First-principles data

Compound & Method & Remark & Work of separation [J/m²] \\
\hline
Pm-3m Ni₃Si(111) on P6₃/mmc BN(0001) & r²SCAN+rVV10 & this method failed a lab check: work of separation & 0.638 \\